Simulation summary

Formula	Symmetry	System	measured	Theory	Theoretical band-gap energy [eV]
Li2CdSiTe3Se	#8	-	-	HSE06	2.02
BaIn3Bi2	C2/m	(110) surface, 5.3 Å film	-	HSE06	0.00
ScNbN2	#194	(11-20) face, thickness t = 7.6 Å	-	LDA	0.00
Cu2SiO3	#36	-	-	GW (G₀W₀@PBEsol)	2.76
Sc2N	#186	(11-20) face, thickness t = 8.0 Å	-	HISS	0.00
PtAu3	#139	-	-	HSE06	0.00
Zr2N	#164	(10-10) face, thickness t = 11.3 Å	-	r2SCAN	0.00
BiNbO4	#88	(001) face, thickness t = 8.4 Å	bulk BiNbO4 (phase not stated): band gap = 2.6 eV	r2SCAN	3.10